{"formula": "B in an interstitial site at the Σ5 (210)[001] symmetric tilt grain boundary of fcc Cu", "case": "areal density of 1 B per 0.14 nm² of interface, extension normal to the interface at 0 K, in-plane cell vectors frozen, 30-site bicrystal, minimum width 3.6 Å, interfaces 12 Å apart, strain relative to the B-free bicrystal length, tensile stress positive", "xc": "RPBE", "tensile stress at 0% strain [GPa]": -2.6, "tensile stress at 3% strain [GPa]": 2.6, "tensile stress at 6% strain [GPa]": 6.9, "tensile stress at 9% strain [GPa]": 10.3, "tensile stress at 12% strain [GPa]": 12.7, "tensile stress at 15% strain [GPa]": 14.2}